1. α-Cu3V2O8 in P-1, temperature: 300: DFT (PBEsol) (remark: without scattering by spins) lattice thermal conductivity in its best direction at 300 K by the Boltzmann equation in PBEsol 3.24 W/(m K), mean lattice thermal conductivity with one isotope of each element at 300 K by the Boltzmann equation in PBEsol 2.20 W/(m K), lattice thermal conductivity along a at 300 K by the Boltzmann equation in PBEsol 2.60 W/(m K), lattice thermal conductivity along b at 300 K by the Boltzmann equation in PBEsol 1.52 W/(m K), lattice thermal conductivity along c at 300 K by the Boltzmann equation in PBEsol 2.48 W/(m K)
2. Cd<sub>3</sub>BeO<sub>4</sub> in #121, temperature: 300: DFT (PBEsol) lattice thermal conductivity in its best direction at 300 K by the Boltzmann equation in PBEsol 6.78 W/(m K), mean lattice thermal conductivity with one isotope of each element at 300 K by the Boltzmann equation in PBEsol 6.31 W/(m K), share of the heat-carrying phonons' scattering that is by four-phonon collisions at 300 K by the Boltzmann equation in PBEsol 11.8 %, free path beyond which half of the heat is carried at 300 K by the Boltzmann equation in PBEsol 50.8 nm, lattice thermal conductivity along a at 300 K by the Boltzmann equation in PBEsol 6.78 W/(m K), lattice thermal conductivity along b at 300 K by the Boltzmann equation in PBEsol 6.78 W/(m K)
3. MgCdSn2P4 in I-4, temperature: 300: DFT (PBEsol) lattice thermal conductivity in its best direction at 300 K by the Boltzmann equation in PBEsol 12.72 W/(m K), mean lattice thermal conductivity with one isotope of each element at 300 K by the Boltzmann equation in PBEsol 13.32 W/(m K), share of the heat-carrying phonons' scattering that is by four-phonon collisions at 300 K by the Boltzmann equation in PBEsol 16.5 %, free path beyond which half of the heat is carried at 300 K by the Boltzmann equation in PBEsol 297.9 nm, lattice thermal conductivity along a at 300 K by the Boltzmann equation in PBEsol 12.72 W/(m K), lattice thermal conductivity along b at 300 K by the Boltzmann equation in PBEsol 12.72 W/(m K)
4. SrMg<sub>2</sub>Bi<sub>2</sub> in #164, temperature: 300: DFT (PBEsol) lattice thermal conductivity in its best direction at 300 K by the Boltzmann equation in PBEsol 4.39 W/(m K), mean lattice thermal conductivity with one isotope of each element at 300 K by the Boltzmann equation in PBEsol 4.34 W/(m K), share of the heat-carrying phonons' scattering that is by four-phonon collisions at 300 K by the Boltzmann equation in PBEsol 12.9 %, free path beyond which half of the heat is carried at 300 K by the Boltzmann equation in PBEsol 33.1 nm, lattice thermal conductivity along a at 300 K by the Boltzmann equation in PBEsol 4.27 W/(m K), lattice thermal conductivity along b at 300 K by the Boltzmann equation in PBEsol 4.27 W/(m K)